DFT results

InSbO₃ (R3̄) | HSE06 | theoretical E_g (monolayer) 4.50 eV
ReBr₃ (R3̄m) | HSE06 | theoretical E_g (monolayer) 1.89 eV
Sb₂S₃ (R3̄m) | r2SCAN+rVV10 | theoretical E_g (monolayer) 0.92 eV | theoretical minimum direct band gap of the monolayer 1.17 eV | theoretical monolayer band gap with spin-orbit coupling 0.83 eV
AlAuS₂ (Ibam) | r2SCAN+rVV10 | theoretical E_g (monolayer) 2.37 eV | theoretical minimum direct band gap of the monolayer 2.44 eV | theoretical monolayer band gap with spin-orbit coupling 2.18 eV
NpO₂Br (P2₁/m) | HSE06 | theoretical E_g (monolayer) 2.35 eV
Ta₂CuF₁₂ (P1̄) | HSE06 | theoretical E_g (monolayer) 4.99 eV
TaCo₂Se₃ (P2₁/m) | HSE06 | theoretical E_g (monolayer) 0.24 eV
TlSbO3 (P-31c) | r2SCAN+rVV10 | theoretical E_g (monolayer) 3.47 eV | theoretical minimum direct band gap of the monolayer 3.74 eV | theoretical monolayer band gap with spin-orbit coupling 3.41 eV
Pd3As2S8 (P-3m1) | r2SCAN+rVV10 | theoretical E_g (monolayer) 1.77 eV | theoretical minimum direct band gap of the monolayer 1.81 eV
CuI (P3m1) | HSE06 | theoretical E_g (monolayer) 3.39 eV
ordered ZrI₁.₅Br₀.₅ (Pmn2₁) | HSE06 | theoretical E_g (monolayer) 0.96 eV
ZnN₂O₆ (R3) | HSE06 | theoretical E_g (monolayer) 3.52 eV
Ge₃As₂P (C2/m) | r2SCAN+rVV10 | theoretical E_g (monolayer) 1.78 eV | theoretical minimum direct band gap of the monolayer 1.89 eV
AgNaCl₄ (P2₁/c) | HSE06 | theoretical E_g (monolayer) 2.23 eV
PdTeICl (P1̄) | HSE06 | theoretical E_g (monolayer) 1.58 eV
PtP2S6 (R3) | r2SCAN+rVV10 | theoretical E_g (monolayer) 1.50 eV | theoretical minimum direct band gap of the monolayer 1.66 eV | theoretical monolayer band gap with spin-orbit coupling 1.48 eV
Pb5Bi2Se2S6 (P-3m1) | HSE06 | theoretical E_g (monolayer) 0.93 eV
Mg₃Si₄O₁₂ (Cc) | r2SCAN+rVV10 | theoretical E_g (monolayer) 3.93 eV
ZrHf₂Se₆ (C2/m) | r2SCAN+rVV10 | theoretical E_g (monolayer) 0.88 eV | theoretical minimum direct band gap of the monolayer 0.97 eV | theoretical monolayer band gap with spin-orbit coupling 0.71 eV
BiO₄N (Aem2) | HSE06 | theoretical E_g (monolayer) 4.35 eV
PtS₂ (R3̄m) | HSE06 | theoretical E_g (monolayer) 2.70 eV
NiPd3Te8 (C2/m) | HSE06 | theoretical E_g (monolayer) 0.24 eV
RbH₃Se (Pmc2₁) | r2SCAN+rVV10 (remark: The exfoliation energy lies outside the usual range, so it may be wrong) | theoretical E_g (monolayer) 3.94 eV
Gd₂GeBr₂ (P3̄m1) | HSE06 | theoretical E_g (monolayer) 0.58 eV
Sn₃TeS₈ (R3̄m) | HSE06 | theoretical E_g (monolayer) 1.39 eV
AuCuBr₄ (C2/c) | HSE06 | theoretical E_g (monolayer) 1.12 eV
Ti₂CF₂ (P3̄m1) | r2SCAN+rVV10 | theoretical E_g (monolayer) 0.00 eV
GaTe (P6̄m2) | HSE06 | theoretical E_g (monolayer) 2.25 eV
Co₂NiO₆ (Cmce) | r2SCAN+U+rVV10 | theoretical E_g (monolayer) 1.54 eV | theoretical minimum direct band gap of the monolayer 1.81 eV
CeP₂O₆F₂ (P3̄m1) | HSE06 | theoretical E_g (monolayer) 3.24 eV
NbS₂F₂ (P1̄) | r2SCAN+rVV10 | theoretical E_g (monolayer) 1.91 eV | theoretical minimum direct band gap of the monolayer 1.95 eV
BiOCl (P4/nmm) | r2SCAN+rVV10 | theoretical E_g (monolayer) 3.20 eV | theoretical minimum direct band gap of the monolayer 3.95 eV | theoretical monolayer band gap with spin-orbit coupling 2.84 eV